r²SCAN gives Sr3(BO3)P in P63/mmc a volumetric mass density of 3.83 g cm⁻³, a formation energy with respect to competing phases of -44 meV/atom and an E_coh per atom of 5.51 eV per atom.
r²SCAN gives Sr5Pb3 in I4/mcm a volumetric mass density of 5.62 g cm⁻³, a formation energy with respect to competing phases of 12 meV/atom, an E_coh per atom of 2.89 eV per atom and an electronic DOS g(E_F) of 0.23 per eV per atom.
GGA-PBE gives GdScCu4 in Pmma a volumetric mass density of 7.30 g cm⁻³, a formation energy with respect to competing phases of 20 meV/atom, an E_coh per atom of 3.89 eV per atom and an electronic DOS g(E_F) of 0.67 per eV per atom.
r2SCAN+D4 gives HgIBr in P213 a volumetric mass density of 5.73 g cm⁻³ and a formation energy with respect to competing phases of 47 meV/atom.
r2SCAN+U predicts that AlMoO4 in Cmmm has a volumetric mass density of 5.17 g cm⁻³.
r²SCAN gives Co6NiRhH2 in Fm-3m a volumetric mass density of 9.22 g cm⁻³, a formation energy with respect to competing phases of 122 meV/atom, an E_coh per atom of 4.21 eV per atom and an electronic DOS g(E_F) of 0.97 per eV per atom.
r2SCAN+rVV10 gives Bi(OH)F2 in P21/m a volumetric mass density of 7.31 g cm⁻³ and an E_coh per atom of 3.89 eV per atom.
r²SCAN predicts that LiCaVO4 in I212121 has a volumetric mass density of 3.17 g cm⁻³ and an E_coh per atom of 5.67 eV per atom.
GGA-PBE predicts that Mn2AlB2 MAB phase has a volumetric mass density of 5.78 g cm⁻³, a formation energy with respect to competing phases of -62 meV/atom, an E_coh per atom of 5.21 eV per atom and an electronic DOS g(E_F) of 0.39 per eV per atom.
r²SCAN predicts that Re2BeSi3 in C222 has a volumetric mass density of 10.50 g cm⁻³ and an E_coh per atom of 5.85 eV per atom.
r2SCAN+rVV10 gives CrF2 in P42/mnm a volumetric mass density of 3.69 g cm⁻³, a formation energy with respect to competing phases of 126 meV/atom and an E_coh per atom of 4.50 eV per atom. Experiment gives CrF2 (P21/c) a density of 3.79 g/cm³ (298 K) and a cohesive energy of 4.75 eV per atom (heats of formation).
GGA-PBE predicts that Rh3Pt2In6 in P4/mmm has a volumetric mass density of 11.20 g cm⁻³, an E_coh per atom of 4.21 eV per atom and an electronic DOS g(E_F) of 0.58 per eV per atom.
r²SCAN gives Cu4NiO5 in C2 a volumetric mass density of 6.61 g cm⁻³, a formation energy with respect to competing phases of 48 meV/atom and an E_coh per atom of 4.25 eV per atom.
r²SCAN gives L12 Mn3Ge in Pm-3m a volumetric mass density of 7.14 g cm⁻³ and an electronic DOS g(E_F) of 0.54 per eV per atom.
r²SCAN predicts that Ca3NiTcO6 in R-3c has a volumetric mass density of 4.64 g cm⁻³, a formation energy with respect to competing phases of 68 meV/atom and an E_coh per atom of 5.53 eV per atom.
r²SCAN gives B2CO in I-4m2 a volumetric mass density of 2.49 g cm⁻³, a formation energy with respect to competing phases of 220 meV/atom and an E_coh per atom of 6.61 eV per atom.